First-principles data

low-density non-crystalline InGaZnO₄ (mass density 5.24 g/cm³), In atom (bonded to 6 O; 2.73 Å from the defect) at interstitial H (charge -1; as a hydroxyl; nearest metals Zn at 2.7 Å, In at 2.7 Å, Ga at 3.0 Å, Ga at 3.1 Å and In at 3.2 Å)
functional: LAK on r²SCAN geometries
remark: such values missed their lab check, which had only other elements; a learned potential made the glass; metals trap two of the electrons, and in HSE06 such forms are almost never as stable as charge +1; includes a lasting rearrangement of the glass
quadrupole coupling C_Q of ¹¹⁵In: 289 MHz

loss of one H atom from adsorbed HCOOH to the Ru(10-15) surface, leaving COOH* and H*
functional: r²SCAN+rVV10//rev-vdW-DF2
remark: not checked against measurements
reaction energy (each species adsorbed separately): -0.54 eV

α-cristobalite SiO₂(101) surface with 4.9 single silanol groups per nm², Hf atom (in Cl3H2HfO3Sn; bonded to 2 O and 3 Cl) of the adsorbed product of the step Sn-O-H* + HfCl4 → Sn-O-HfCl3* + HCl (earlier: SnCl4 binds at O-H and loses Cl as HCl, then H2O replaces the grafted group's Cl with OH, releasing HCl (three times)), coverage 0.61 per nm²
functional: PBEsol ΔSCF on r²SCAN+rVV10 geometries
remark: not checked against measurements; the product may have lower forms; less sure for a transition metal in a compound
core-level Hf 4f7/2 binding-energy shift (relative to Hf bonded to 4 Cl in gaseous HfCl4): -1.19 eV

intermediate in the aqueous cleavage of the Y-O bond of YF2(H2O)-OY(OH)2(H2O) (a cluster model of Y2O3) by HF with H3O⁺, 3 further explicit waters, etchant at 1 mol/L, its parts already together, a path on which the metal first binds the new group; at this point: with the bond whole and a new group other than water on the metal
functional: ωB97M-V/SMD//B3LYP-D4
Y-O Wiberg bond order (bond to the leaving group): 0.39
intrinsic atomic orbital charge on the central Y: 1.49 e
intrinsic atomic orbital charge on the leaving O: -0.83 e